* silicon carbide in P63mc, γ-line for a rigid shift of 1/3[2-1-10] on the (0001) plane, 4H, shuffle-set plane, in-plane biaxial tension, ε = +2%: DFT-r2SCAN (remark: not checked against measurements) unstable stacking fault energy (relaxed only along the normal) 4312 mJ/m², fraction of the slip at the energy's maximum (relaxed only along the normal) 0.5, greatest restoring stress (relaxed only along the normal) 44.26 GPa
* Ti2AlC in P63/mmc, slip by 1/3[2-1-10] on (01-10), between atomic planes 0.88 Å apart: DFT-r2SCAN (remark: not checked against measurements; this method probably overstates the magnetism) unstable stacking fault energy (relaxed only along the normal) 2823 mJ/m², fraction of the slip at the energy's maximum (relaxed only along the normal) 0.5, greatest restoring stress (relaxed only along the normal) 28.97 GPa
* ZrN in Fm-3m, slip by 1/2[1-10] on (110), under 2% tensile biaxial strain in the plane: PBEsol on r2SCAN geometries (remark: not checked against measurements) unstable stacking fault energy (relaxed only along the normal) 1413 mJ/m²
* aluminum in Fm-3m, γ-line for a rigid shift of 1/2[110] on the (001) plane: RPBE on r2SCAN geometries (remark: not checked against measurements) unstable stacking fault energy (relaxed only along the normal) 341 mJ/m²
* InN in P63mc, slip by 1/3[1-100] on (0001), in the glide set: LDA on r2SCAN geometries (remark: not checked against measurements) unstable stacking fault energy (relaxed only along the normal) 1487 mJ/m², fault energy after the whole slip (relaxed only along the normal) 70.3 mJ/m²
* titanium digermanide in Fddd, γ-line for a rigid shift of 1/2[1-10] on the (001) plane, cut between planes with d = 2.19 Å, axes chosen so that c > a > b: PBEsol on r2SCAN geometries (remark: not checked against measurements) unstable stacking fault energy (also relaxed sideways) 1147 mJ/m²
* niobium phosphide in I41md, [100](010) slip, interplanar spacing 1.67 Å at the slip plane: LDA on r2SCAN geometries (remark: not checked against measurements) unstable stacking fault energy (relaxed only along the normal) 2755 mJ/m²
* indium phosphide in F-43m, γ-line for a rigid shift of 1/2[1-10] on the (111) plane, shuffle set, free-hole concentration of 10×10²⁰ cm⁻³: PBEsol on r2SCAN geometries (remark: not checked against measurements) unstable stacking fault energy (also relaxed sideways) 769 mJ/m²
* GaP in F-43m, slip by 1/2[1-10] on (111), in the shuffle set, under 3% tensile strain along the plane's normal, counting the work against that constant stress: DFT-r2SCAN (remark: not checked against measurements) unstable stacking fault energy (relaxed only along the normal) 1540 mJ/m², fraction of the slip at the energy's maximum (relaxed only along the normal) 0.5, greatest restoring stress (relaxed only along the normal) 13.24 GPa
* Ti2AlN in P63/mmc, γ-line for a rigid shift of 1/3[2-1-10] on the (01-10) plane, interplanar spacing 0.86 Å at the slip plane: DFT-r2SCAN (remark: not checked against measurements) unstable stacking fault energy (relaxed only along the normal) 3090 mJ/m², fraction of the slip at the energy's maximum (relaxed only along the normal) 0.5, greatest restoring stress (relaxed only along the normal) 33.08 GPa
* Ge in Fd-3m, slip by 1/6[11-2] on (111), in the glide set, with 2×10²⁰ free holes per cm³: LDA on r2SCAN geometries (remark: not checked against measurements) unstable stacking fault energy (relaxed only along the normal) 1521 mJ/m², fault energy after the whole slip (relaxed only along the normal) 70.4 mJ/m²
* C in Fd-3m, slip by 1/2[110] on (001), between atomic planes 0.89 Å apart: LDA on r2SCAN geometries (remark: not checked against measurements) unstable stacking fault energy (relaxed only along the normal) 15818 mJ/m²